First-principles data

hexagonal Zr2GeN (space group P6_3/mmc, hexagonal)
functional: r2SCAN
frequency of the lowest Γ-point optical mode (negative values denote imaginary frequencies): 83.57 cm^-1

monoclinic Ge2BiSbTe5 (space group Cm, monoclinic)
functional: SG4
volume per atom: 29.9 Å³ per atom

trigonal InGa5P5As (space group P3m1, trigonal)
functional: PBEsol
single-crystal elastic constant C13: 38.74 GPa
single-crystal elastic constant C33: 161.3 GPa
single-crystal elastic constant C44: 40.74 GPa
Poisson's ratio (Voigt–Reuss–Hill average): 0.252
calculated Vickers hardness (empirical relation): 6.990 GPa
polycrystalline P-wave velocity: 5.580 km/s

orthorhombic Ag2GeO3 (space group P2_12_12_1, orthorhombic)
functional: r2SCAN+D3(BJ)
volume per atom: 14.1 Å³ per atom

hexagonal MnIn (space group P6/mmm, hexagonal)
functional: HSE12
frequency of the lowest Γ-point optical mode (negative values denote imaginary frequencies): 52.36 cm^-1

MgCdZn3O5 (space group R3m)
functional: PBEsol
heat of formation: -1.58 eV atom⁻¹

Hf3SnO8 (space group I-42m), +1.2% biaxial strain in the (001) plane
functional: r2SCAN+D3(BJ)-ATM
ΔE vs. the undeformed cell: 5.473 meV atom⁻¹
half-trace of the in-plane stress tensor (compression negative): 6.444 GPa

trigonal Ti2CN4 (space group P-3m1, trigonal)
functional: r2SCAN
volume per atom: 10.5 Å³ per atom

monoclinic GaNbO4 (space group C2/m, monoclinic), +4.5% equibiaxial strain in (010)
functional: PET-MAD-S 1.6 (machine-learned potential)
ΔE vs. the undeformed cell: 37.09 meV atom⁻¹
half-trace of the in-plane stress tensor (compression negative): 9.153 GPa

monoclinic ordered HfSi0.75Ge0.25 (space group Pm, monoclinic)
functional: SCAN
mean density of states in a window of roughly ±0.4 eV centred on EF: 0.258 states/eV per atom

rhombohedral Y2CrN (space group R-3m, rhombohedral), (0001)-plane biaxial strain: +3%, cell clamped out of plane
functional: HSE06
mean density of states in a window of roughly ±0.2 eV centred on EF: 0.280 states/eV per atom
electron spin polarization in an energy window around EF: 11.11 %
maximum atom-resolved spin moment: 4.430 μ_B
ΔE vs. the undeformed cell: 22.41 meV atom⁻¹
half-trace of the in-plane stress tensor (compression negative): 5.490 GPa

monoclinic ordered Hf0.5Zr0.5S1.5Te0.5 (space group Cm, monoclinic)
functional: r2SCAN+D3(BJ)
remark: without LO-TO splitting
highest Γ-point phonon frequency: 313 cm^-1